1. Si2H6* → 2 SiH3* on Br-precovered Mo(110) (3.6 Br/nm²), A = 1.12 nm²: harmonic transition-state theory on rev-vdW-DF2 (remark: this method missed its lab check on clean surfaces' barriers; an adsorbate has partly split; it may split as it lands; the barrier may be far too high, as the path may not begin at the reactant's lowest pose; only an estimate, as no saddle converged) base-10 logarithm of the forward reaction rate constant in s⁻¹ at 200 °C 8.4, base-10 logarithm of the forward reaction rate constant in s⁻¹ at 300 °C 9.2, base-10 logarithm of the forward reaction rate constant in s⁻¹ at 400 °C 9.7
2. the reaction H2* → 2 H* on Ir(111) precovered with 2.5 (Cp) per nm², 1.61 nm² cell: harmonic transition-state theory on rev-vdW-DF2 (remark: this method missed its lab check on clean surfaces' barriers; the saddle is mainly another motion than the bond's breaking) base-10 logarithm of the forward reaction rate constant in s⁻¹ at 200 °C 9.6, base-10 logarithm of the forward reaction rate constant in s⁻¹ at 300 °C 10.0, base-10 logarithm of the forward reaction rate constant in s⁻¹ at 400 °C 10.3, log10(k_rev/s⁻¹) at 300 °C, per site at unit coverages 5.0, log10 of the reactive sticking coefficient at 300 °C, neglecting site blocking by the layer -2.2
3. the reaction Ru(cyclo[C(CHCH3)CHCHCHCH])(EtCp)* → Ru(EtCp)* + cyclo[C(CHCH3)CHCHCHCH]* on Ru(0001): harmonic transition-state theory on optB88-vdW//rev-vdW-DF2 (remark: the same calculation in rev-vdW-DF2 missed its lab check on barriers; an adsorbate's ring lies on the surface, and has nearly left its metal) base-10 logarithm of the forward reaction rate constant in s⁻¹ at 200 °C 12.5, base-10 logarithm of the forward reaction rate constant in s⁻¹ at 300 °C 12.7, base-10 logarithm of the forward reaction rate constant in s⁻¹ at 400 °C 12.8
4. CH3CH2CHCH2* dissociation to CH3CHCHCH2* + H* at the (100) surface of rhodium: harmonic transition-state theory on RPBE//rev-vdW-DF2 base-10 logarithm of the forward reaction rate constant in s⁻¹ at 200 °C 11.3, base-10 logarithm of the forward reaction rate constant in s⁻¹ at 300 °C 11.5, base-10 logarithm of the forward reaction rate constant in s⁻¹ at 400 °C 11.8, log10(k_rev/s⁻¹) at 300 °C, per site at unit coverages 7.4, log10 γ at 300 °C, γ = reaction probability per gas-surface collision -3.0